{"compound": "AlH(CH3)2Cl adsorbed on the Al/Cu-terminated (101) surface of θ-CuAl2", "method": "optB88-vdW//rev-vdW-DF2", "remark": "the same calculation in rev-vdW-DF2 missed its lab check; a bond is so stretched that an adsorbate may be little more than its pieces", "formation energy referenced to solid Al and gas-phase CH4, HCl and H2 [eV]": -1.41}
{"compound": "clean Si(001)-(2×1)", "system": "reaction SiH2Cl2(g) → SiHCl2* + H* (dissociative adsorption) at the two atoms of one dimer (bare Si and bare Si), surface supercell of 2.36 nm²", "method": "HSE06-D3(BJ)//r2SCAN+rVV10", "remark": "r2SCAN+rVV10 missed its lab check on barriers", "activation barrier relative to the adsorbed state [eV]": 0.30, "energetic span of the reaction path (largest rise from any state to a later one) [eV]": 0.30}